Computed values

crystal & space group & theory & V/N [Å³ per atom] \\
\hline
orthorhombic TaW₂Mo & No. 71 & DFT-PBEsol & 16 \\
CoCu2In3 & C2/m & r²SCAN+rVV10 & 16 \\